Simulation summary

When an O atom (bonded to 1 In and 2 Zn at 1.88 to 2.06 Å) in non-crystalline In–Ga–Zn oxide with [In]:[Ga]:[Zn] = 1:1:2 (defect-free, melt-quenched sample 3) is calculated with r²SCAN with semicore states (remark: such values missed their lab check; a learned potential made the glass), the electric quadrupole coupling constant C_Q of the O-17 nucleus is 3.95 MHz.
When an O atom (bonded to 3 In; 3.06 Å from the defect) at interstitial H (charge -1; as a hydroxyl; nearest metals In at 2.5 Å, In at 2.8 Å, In at 2.8 Å, In at 3.1 Å and In at 3.4 Å) in amorphous oxide of In and Zn in the atomic ratio 2:1 is calculated with HSE06 on r²SCAN geometries (remark: such values missed their lab check; a learned potential made the glass; metals trap two of the electrons, and in HSE06 such forms are almost never as stable as charge +1; includes a lasting rearrangement of the glass), the electric quadrupole coupling constant C_Q of the O-17 nucleus is 3.53 MHz.
We ran r²SCAN on an O atom (bonded to 3 In and 1 Ga; 3.16 Å from the defect) at an O vacancy (charge +2; the missing O was bonded to 1 In, 1 Ga and 1 Zn; nearest metals Zn at 1.7 Å, In at 2.1 Å, Ga at 2.9 Å, Zn at 3.2 Å and Zn at 3.5 Å) in a-InGaZnO4 model prepared by cooling at 270 K/ps (remark: such values missed their lab check; a learned potential made the glass; includes a lasting rearrangement of the glass) and found that its electric quadrupole coupling constant C_Q of the O-17 nucleus is 2.48 MHz and its EFG asymmetry parameter η is 0.83.
We ran LAK on r²SCAN geometries on an O atom (bonded to 2 In and 1 Ga at 1.83 to 2.10 Å) in amorphous In-Ga oxide (In:Ga = 1:1) (defect-free, quenched sample 4) (remark: such values missed their lab check; a learned potential made the glass) and found that its electric quadrupole coupling constant C_Q of the O-17 nucleus is 4.53 MHz.
We ran r²SCAN on an O atom (bonded to 2 Ga and 1 Zn; to 2 Ga and 2 Zn without the defect; 3.73 Å from the defect) at interstitial H (charge -1; as a hydroxyl; nearest metals Zn at 2.2 Å, Ga at 2.3 Å, Zn at 2.5 Å, Zn at 2.6 Å and Zn at 2.7 Å) in amorphous oxide of Ga and Zn in the atomic ratio 1:5 (remark: such values missed their lab check; a learned potential made the glass; metals trap two of the electrons, and in HSE06 such forms are almost never as stable as charge +1; includes a lasting rearrangement of the glass) and found that its electric quadrupole coupling constant C_Q of the O-17 nucleus is 4.25 MHz and its EFG asymmetry parameter η is 0.66.
We ran r²SCAN on an O atom (bonded to 2 In, 1 Ga and 1 Zn; 3.01 Å from the defect) at interstitial H (charge +1; as a hydroxyl; nearest metals In at 2.5 Å, Ga at 2.7 Å, In at 2.7 Å, In at 2.8 Å and In at 3.1 Å) in non-crystalline In–Ga–Zn oxide with [In]:[Ga]:[Zn] = 2:1:1 (remark: such values missed their lab check; a learned potential made the glass) and found that its electric quadrupole coupling constant C_Q of the O-17 nucleus is -3.76 MHz and its EFG asymmetry parameter η is 0.57.
We ran HSE06 on r²SCAN geometries on an O atom (bonded to 3 Ga; 2.93 Å from the defect) at an O vacancy (charge 0; the missing O was bonded to 2 Ga and 1 Zn; nearest metals Ga at 1.6 Å, Ga at 1.8 Å, Zn at 2.5 Å, Ga at 3.0 Å and Ga at 3.3 Å) in amorphous Ga-Zn oxide (Ga:Zn = 5:1) (remark: such values missed their lab check; a learned potential made the glass) and found that its electric quadrupole coupling constant C_Q of the O-17 nucleus is 6.30 MHz.
When an O atom (bonded to 4 In at 2.10 to 2.32 Å) (the higher in coupling of 2 such) in In2O3 with an amorphous structure (defect-free, melt-quenched sample 3) is calculated with LAK on r²SCAN geometries (remark: such values missed their lab check; a learned potential made the glass), the electric quadrupole coupling constant C_Q of the O-17 nucleus is 1.90 MHz.
We ran LAK on r²SCAN geometries on an O atom (bonded to 1 In and 3 Ga; 3.33 Å from the defect) at interstitial H (charge -1; as a hydroxyl; nearest metals Ga at 2.5 Å, Ga at 2.6 Å, Ga at 2.6 Å, Ga at 2.6 Å and In at 2.6 Å) in amorphous In-Ga-Zn oxide (In:Ga:Zn = 1:2:1) (remark: such values missed their lab check; a learned potential made the glass; metals trap two of the electrons, and in HSE06 such forms are almost never as stable as charge +1) and found that its electric quadrupole coupling constant C_Q of the O-17 nucleus is 3.65 MHz.
When an O atom (bonded to 1 In, 1 Ga and 2 Zn; 2.85 Å from the defect) at an O vacancy holding one H (charge -1; as H on metal; the missing O was bonded to 1 In, 2 Ga and 1 Zn; nearest metals Ga at 1.7 Å, Ga at 1.7 Å, Zn at 1.9 Å, In at 2.6 Å and Ga at 3.2 Å) in non-crystalline In–Ga–Zn oxide with [In]:[Ga]:[Zn] = 1:3:6 is calculated with LAK on r²SCAN geometries (remark: such values missed their lab check; a learned potential made the glass; metals trap two of the electrons, and in HSE06 such forms are almost never as stable as charge +1), the electric quadrupole coupling constant C_Q of the O-17 nucleus is 3.07 MHz.
We ran r²SCAN on an O atom (bonded to 1 In and 3 Zn; 2.75 Å from the defect) at an O vacancy holding one H (charge +1; as H on metal; the missing O was bonded to 2 In and 2 Zn; nearest metals Zn at 1.9 Å, In at 2.1 Å, In at 2.3 Å, Zn at 2.9 Å and Zn at 3.5 Å) in amorphous In-Zn oxide (In:Zn = 1:2) (remark: such values missed their lab check; a learned potential made the glass; the sign means little, as η is near 1) and found that its electric quadrupole coupling constant C_Q of the O-17 nucleus is -2.39 MHz and its EFG asymmetry parameter η is 0.95.
We ran r²SCAN on an O atom (bonded to 1 In, 1 Ga and 1 Zn; 3.77 Å from the defect) at interstitial H (charge +1; as a hydroxyl; nearest metals In at 2.6 Å, In at 2.7 Å, In at 2.8 Å, Ga at 2.8 Å and In at 2.9 Å) in amorphous In-Ga-Zn oxide (In:Ga:Zn = 3:1:2) (remark: such values missed their lab check; a learned potential made the glass) and found that its electric quadrupole coupling constant C_Q of the O-17 nucleus is 4.46 MHz and its EFG asymmetry parameter η is 0.59.
We ran HSE06 on r²SCAN geometries on an O atom (bonded to 3 In and 1 Zn; 3.37 Å from the defect) at an O vacancy (charge +2; the missing O was bonded to 4 In; nearest metals In at 2.1 Å, In at 2.2 Å, In at 2.4 Å, In at 2.8 Å and In at 3.6 Å) in amorphous oxide of In and Zn in the atomic ratio 5:1 (remark: such values missed their lab check; a learned potential made the glass) and found that its electric quadrupole coupling constant C_Q of the O-17 nucleus is -2.51 MHz.
We ran HSE06 on r²SCAN geometries on an O atom (bonded to 3 In and 1 Zn; 3.43 Å from the defect) at an O vacancy holding one H (charge +1; as H on metal; the missing O was bonded to 1 Ga and 2 Zn; nearest metals Ga at 1.9 Å, Zn at 2.0 Å, Zn at 2.3 Å, In at 3.0 Å and Ga at 3.4 Å) in non-crystalline In–Ga–Zn oxide with [In]:[Ga]:[Zn] = 5:1:3 (remark: such values missed their lab check; a learned potential made the glass) and found that its electric quadrupole coupling constant C_Q of the O-17 nucleus is 2.60 MHz.
We ran HSE06 on r²SCAN geometries on an O atom (bonded to 1 In and 2 Zn; 3.24 Å from the defect) at an O vacancy holding two H (charge 0; as two H on metals; the missing O was bonded to 3 In; nearest metals In at 2.0 Å, In at 2.3 Å, In at 2.8 Å, Zn at 3.5 Å and Zn at 3.6 Å) in amorphous In-Zn oxide (In:Zn = 1:5) (remark: such values missed their lab check; a learned potential made the glass) and found that its electric quadrupole coupling constant C_Q of the O-17 nucleus is 3.87 MHz.
We ran r²SCAN on an O atom (bonded to 2 Ga and 1 Zn; to 1 In, 1 Ga and 2 Zn without the defect; 3.60 Å from the defect) at an O vacancy (charge 0; the missing O was bonded to 1 In and 2 Ga; nearest metals In at 1.1 Å, Ga at 1.5 Å, Ga at 3.2 Å, Ga at 3.3 Å and Ga at 3.4 Å) in non-crystalline In–Ga–Zn oxide with [In]:[Ga]:[Zn] = 1:4:1 (remark: such values missed their lab check; a learned potential made the glass; includes a lasting rearrangement of the glass; the sign means little, as η is near 1) and found that its electric quadrupole coupling constant C_Q of the O-17 nucleus is 5.57 MHz and its EFG asymmetry parameter η is 0.99.
We ran HSE06 on r²SCAN geometries on an O atom (bonded to 1 In and 2 Ga; 2.83 Å from the defect) at an O vacancy holding one H (charge -1; as H on metal; the missing O was bonded to 1 In and 2 Ga; nearest metals Ga at 1.8 Å, Ga at 1.8 Å, In at 2.1 Å, Ga at 3.6 Å and Ga at 3.6 Å) in amorphous In-Ga-Zn oxide (In:Ga:Zn = 2:3:1) (remark: such values missed their lab check; a learned potential made the glass; it may ionize in a larger cell; metals trap two of the electrons, and in HSE06 such forms are almost never as stable as charge +1) and found that its electric quadrupole coupling constant C_Q of the O-17 nucleus is 5.33 MHz.
We ran LAK on r²SCAN geometries on an O atom (bonded to 1 Ga and 3 Zn at 1.84 to 2.30 Å) in amorphous oxide of Ga and Zn in the atomic ratio 1:2 (defect-free, melt-quenched sample 2) (remark: such values missed their lab check; a learned potential made the glass) and found that its electric quadrupole coupling constant C_Q of the O-17 nucleus is -2.53 MHz.
When an O atom (bonded to 4 In; 3.81 Å from the defect) at an O vacancy (charge 0; the missing O was bonded to 2 In and 2 Zn; nearest metals Zn at 1.6 Å, Zn at 1.8 Å, In at 1.9 Å, In at 2.8 Å and Zn at 2.9 Å) in amorphous In-Zn oxide (In:Zn = 1:3) is calculated with HSE06 on r²SCAN geometries (remark: such values missed their lab check; a learned potential made the glass), the electric quadrupole coupling constant C_Q of the O-17 nucleus is 3.79 MHz.
When an O atom (bonded to 3 Ga at 1.82 to 1.95 Å) (the lower in coupling of 2 such) in Ga2O3 with an amorphous structure (defect-free, melt-quenched sample 2) is calculated with r²SCAN (remark: such values missed their lab check; a learned potential made the glass), the electric quadrupole coupling constant C_Q of the O-17 nucleus is 4.39 MHz and the EFG asymmetry parameter η is 0.70.
We ran HSE06 on r²SCAN geometries on an O atom (bonded to 1 In and 2 Ga; 3.14 Å from the defect) at interstitial H (charge -1; as H on metal; nearest metals In at 1.7 Å, In at 3.1 Å, In at 3.2 Å, Ga at 3.4 Å and Ga at 3.5 Å) in amorphous In-Ga-Zn oxide (In:Ga:Zn = 2:2:1) (remark: such values missed their lab check; a learned potential made the glass; usually not the lowest form at this charge; includes a lasting rearrangement of the glass) and found that its electric quadrupole coupling constant C_Q of the O-17 nucleus is 5.97 MHz.
We ran r²SCAN on an O atom (bonded to 4 In; 3.79 Å from the defect) at an O vacancy holding two H (charge 0; as two H on metals; the missing O was bonded to 3 In and 1 Zn; nearest metals In at 2.1 Å, In at 2.2 Å, Zn at 2.3 Å, In at 3.1 Å and In at 3.2 Å) in non-crystalline In–Ga–Zn oxide with [In]:[Ga]:[Zn] = 10:1:1 (remark: such values missed their lab check; a learned potential made the glass) and found that its electric quadrupole coupling constant C_Q of the O-17 nucleus is 3.30 MHz and its EFG asymmetry parameter η is 0.61.
When an O atom (bonded to 3 In and 1 Ga; 3.33 Å from the defect) at an O vacancy (charge +2; the missing O was bonded to 2 In and 2 Zn; nearest metals In at 2.0 Å, Zn at 2.4 Å, In at 2.7 Å, Zn at 2.8 Å and In at 3.4 Å) in non-crystalline In–Ga–Zn oxide with [In]:[Ga]:[Zn] = 4:1:1 is calculated with LAK on r²SCAN geometries (remark: such values missed their lab check; a learned potential made the glass; includes a lasting rearrangement of the glass; the sign means little, as η is near 1), the electric quadrupole coupling constant C_Q of the O-17 nucleus is 2.59 MHz.
When an O atom (bonded to 1 In and 2 Ga; 3.79 Å from the defect) at an O vacancy holding one H (charge +1; as H on metal; the missing O was bonded to 2 In and 1 Zn; nearest metals In at 2.0 Å, Zn at 2.1 Å, In at 2.1 Å, Ga at 3.5 Å and In at 3.5 Å) in non-crystalline In–Ga–Zn oxide with [In]:[Ga]:[Zn] = 4:2:3 is calculated with LAK on r²SCAN geometries (remark: such values missed their lab check; a learned potential made the glass), the electric quadrupole coupling constant C_Q of the O-17 nucleus is 3.14 MHz.
When an O atom (bonded to 3 Ga at 1.86 to 2.04 Å) in non-crystalline In–Ga–Zn oxide with [In]:[Ga]:[Zn] = 1:3:2 (defect-free, melt-quenched sample 7) is calculated with HSE06 on r²SCAN geometries (remark: such values missed their lab check; a learned potential made the glass), the electric quadrupole coupling constant C_Q of the O-17 nucleus is 6.53 MHz.
When an O atom (bonded to 1 Ga and 2 Zn; 1.71 Å from the defect) at interstitial H (charge +1; as a hydroxyl; nearest metals Zn at 2.3 Å, Ga at 2.5 Å, Zn at 2.5 Å, In at 2.6 Å and Zn at 2.9 Å) in non-crystalline In–Ga–Zn oxide with [In]:[Ga]:[Zn] = 1:1:4 is calculated with HSE06 on r²SCAN geometries (remark: such values missed their lab check; a learned potential made the glass; includes a lasting rearrangement of the glass), the electric quadrupole coupling constant C_Q of the O-17 nucleus is 4.33 MHz.